Computed values

Q: What does HSE06 give for Y3IrO6 (space group R-3)?
A: The formation energy per atom is -2.9 eV/atom.

Task: estimate the HSE06 result for Zn4CdTe5 (space group I-4, tetragonal).
Answer: formation energy per atom -0.6 eV/atom

Task: estimate the r2SCAN+rVV10 result for Ti2HfN2 (space group Immm, orthorhombic).
Answer: V/N 12 Å³ per atom

Q: What does linear response in r2SCAN give for SrLaGa3 (space group Cmcm)?
A: The EPC constant λ (r2SCAN, SOC-corrected where applicable) is 0.51.

Q: What does r2SCAN+rVV10 give for ZrCaAs2 (space group R-3m, rhombohedral)?
A: The formation energy per atom is -1.4 eV/atom.

Task: estimate the HSE06 result for SnGa4Sb2Se (space group I-4, tetragonal).
Answer: calculated VBM–CBM gap 0.4 eV

Task: estimate the r²SCAN result for a (041)-oriented CoFe2B2 surface (space group Cmmm, orthorhombic).
Answer: surface energy per unit area 2.3 J/m^2

Task: estimate the isotropic Eliashberg theory in PBEsol result for RhSi2 (space group Fm-3m, cubic).
Answer: superconducting transition temperature from isotropic Eliashberg theory 4.3 K

Task: estimate the Boltzmann equation in r2SCAN result for Fe2CaO4 (space group Cmcm, orthorhombic).
Answer: wave-like tunneling fraction of the lattice thermal conductivity at 300 K from the Boltzmann transport equation with r2SCAN 17.44 % and average phonon linewidth-to-frequency ratio at 300 K from the Boltzmann transport equation with r2SCAN 5.12 %

Task: estimate the r2SCAN+rVV10 result for a (210)-oriented Al2SiTe surface (space group Pna21, orthorhombic).
Answer: surface energy per unit area 0.8 J/m^2

Task: estimate the r2SCAN+rVV10, without spin-orbit coupling, over all directions result for InGeTe3 (space group P-31m, trigonal).
Answer: average electron effective mass 0.39 m0

Q: What does r2SCAN+U give for MoHfO4 (space group I41/amd, tetragonal)?
A: The V/N is 10 Å³ per atom.